Calculated properties

rev-vdW-DF2 predicts that the band of the antisymmetric Si-N stretch of N bonded to two C and Si (mixed with the symmetric N-C stretch of CH3 bonded to N; one mode per cell) at the reacting site after the step O-SiMe3* + SiH(NMe2)3 → O-SiH(NMe2)2* + SiMe3(NMe2) (earlier: SiMe3(NMe2) binds at O-H and loses NMe2 as HNMe2) on (101)-oriented alpha-cristobalite SiO₂ with 4.9 Q3 Si-OH surface sites per nm² (1.6 nm² cell) (remark: such values missed their lab check in r2SCAN+rVV10; the product may have lower forms; less sure, as it couples to atoms that were held) has a band position (harmonic approximation) of 685 cm⁻¹.